Crystal; Symmetry; System; experiment; Functional; Result
Fe4BiP; P4mm, no. 99; -; -; DFT-PBE; "DOS within ~0.4 eV of E_F 0.979 states/eV per atom; largest atomic spin magnetic moment 2.550 Bohr magnetons"
ZrMo3N4; P2/m, no. 10; -; -; DFT-PBE; "mass density 8.521 g/cm³; mean nearest-neighbour distance 2.189 Å; cell parameter a 5.023 Å; cell length b 2.928 Å; c lattice constant 5.764 Å; interaxial angle β in the conventional cell 90.09 degrees"
Mn5FeSn2; Amm2, no. 38; -; -; LDA (VWN); total magnetic moment per atom 2.21 μB per atom
Na2La2SbCl5; I4/mmm, no. 139; -; -; PBE+D3(BJ); "cell parameter a 6.116 Å; c lattice constant 17.78 Å; mass density 3.110 g/cm³; mean nearest-neighbour distance 2.873 Å; shortest Na–X distance (X in the first shell) 3.093 Å; maximum distance from Na to its first-shell neighbors 3.203 Å"
Zn3S2Se; P3m1; +3% biaxial strain in the (0001) plane; -; optB88-vdW; calculated E_g 1.31 eV
WMoS2Te2; P-6m2, no. 187; uniaxial strain ε = -4.5% along [1-100]; -; rVV10; V/N 21.8 A^3/atom
YInAlGaO6; R3, no. 146; -0.5% biaxial strain parallel to (0001); -; PET-OMat-S (machine-learned potential); "strain-induced change in total energy 0.671 meV atom⁻¹; average in-plane stress (tensile positive) -2.006 GPa"
chalcopyrite copper indium diselenide; -; -1.5% biaxial strain parallel to (001); -; DFT-r2SCAN; "strain-induced change in total energy 2.299 meV atom⁻¹; average in-plane stress (tensile positive) -1.012 GPa"
beta-tin(IV) nitride; -; -; Sn3N4 (γ, spinel, Fd-3m): band gap 1.55 eV; PBE0@PBE; calculated E_g 1.94 eV
MgEu; Pm-3m, no. 221; -3% [001] uniaxial strain, lateral dimensions fixed; -; DFT-PBE; "mean carrier speed at the Fermi energy 2.267 10⁵ m/s; largest atomic spin magnetic moment 6.604 Bohr magnetons; strain-induced change in total energy 3.976 meV atom⁻¹; σ (uniaxial, tension positive) -1.055 GPa"
α-gallium orthophosphate; -; -2% biaxial strain parallel to (0001); -; DFT-PBE; m_e* 0.51 mₑ
ZrTiTe4; P-3m1, no. 164; -; -; DFT-PBE; DOS within ~0.2 eV of E_F 0.398 states/eV per atom
ε-iron monosilicide; -; -2% biaxial strain parallel to (111); -; DFT (LDA); "strain-induced change in total energy 14.64 meV atom⁻¹; average in-plane stress (tensile positive) -11.47 GPa"
Ga4C; P-43m; -; -; MACE-MPA-0 (machine-learned potential); V/N 16.6 A^3/atom
InNO3; R3m, no. 160; -; -; DFT-PBEsol; calculated E_g 2.15 eV
MgSnZn2O4; Pm, no. 6; -; -; MACE-MPA-0 (machine-learned potential); heat of formation -1.69 eV per atom